Simulation summary

Compound & Space group & Functional & Result \\
\hline
CuLaOTe & P4/nmm & an optimally tuned hybrid (PBE-based, with a spin-orbit correction) & calculated E_g^dir − E_g (optimally tuned hybrid) 0.00 eV \\
MgSiAsP & Cc & an optimally tuned hybrid (PBE-based, with a spin-orbit correction) & calculated E_g^dir − E_g (optimally tuned hybrid) 0.00 eV \\
monoclinic HfO2 & P21/c & an optimally tuned hybrid (PBE-based, with a spin-orbit correction) & calculated E_g^dir − E_g (optimally tuned hybrid) 0.08 eV \\
MoLu₂O₆ & C2/c & an optimally tuned hybrid (PBE-based, with a spin-orbit correction) & calculated E_g^dir − E_g (optimally tuned hybrid) 0.01 eV \\
AlN & - & an optimally tuned hybrid (PBE-based) & calculated E_g^dir − E_g (optimally tuned hybrid) 0.00 eV; tuned SR EXX fraction 30.0 %; spread of the Wannier function used for tuning 1.29 Å² \\
spinel Sc₂ZnO₄ & - & an optimally tuned hybrid (PBE-based, with a spin-orbit correction) & calculated E_g^dir − E_g (optimally tuned hybrid) 0.00 eV \\
Mg₂BaCl₆ & P3̄1m & an optimally tuned hybrid (PBE-based, with a spin-orbit correction) & calculated E_g^dir − E_g (optimally tuned hybrid) 0.00 eV \\
ZrCa₆O₈ & Fm3̄m & an optimally tuned hybrid (PBE-based, with a spin-orbit correction) & calculated E_g^dir − E_g (optimally tuned hybrid) 0.00 eV \\
AgMgGaSe3 & Cm & an optimally tuned hybrid (PBE-based, with a spin-orbit correction) & calculated E_g^dir − E_g (optimally tuned hybrid) 0.04 eV \\
melilite-type ZnSr₂Ge₂O₇ & - & an optimally tuned hybrid (PBE-based, with a spin-orbit correction) & calculated E_g^dir − E_g (optimally tuned hybrid) 0.00 eV \\